formula & case & method & remark & energy of the interstitial N above the most stable state of N there [eV] \\
\hline
N diffusion along the coincidence interface of Rh(111) with Ti(0001) & matched at 16:13 surface cells, rotated by 13.9°, Ti strained by 1.6% and 1.6% & RPBE & the same calculation in r2SCAN missed its lab check; an idealized interface; the defect probably lies lower away from the interface; a lower state lies just beyond the searched zone & 0.00 \\